Crystal  Symmetry  Theory  Mean atomic volume [A^3/atom]
NaY2Al3Hf2O12  I41/acd, no. 142  r2SCAN  12
Al23VTe14S22  P1, no. 1  r²SCAN+rVV10  26